Computed values

Randomly distributed substitutional Ru on Al sites in cubic Al (Fm3̄m) (N_defects/N_sites = 5.8/100) was studied in LDA on PBEsol geometries, where its g(EF), electronic density of states per atom at the Fermi level equals 0.39 states/(eV atom).
Within PBEsol on rescaled r2SCAN geometries, an unsupported 1.84-nm-thick nanosheet with (001) faces, made of orthorhombic PdSi (Pnma) (24 atomic layers thick, Si surface and Pd subsurface layers on each side, 0.73 Å apart before relaxation) is found to have a g(EF), electronic density of states per atom at the Fermi level of 0.323 states/(eV atom).